Simulation summary

HSE06 gives LuN2 (space group Fm-3m) an average DOS within approximately ±0.2 eV of the Fermi level of 0.880 states/eV per atom and an average Fermi velocity of 4.924 10⁵ m/s.
r2SCAN+D4 predicts that fcc aluminum has an average DOS within approximately ±0.2 eV of the Fermi level of 0.346 states/eV per atom and an average Fermi velocity of 15.38 10⁵ m/s.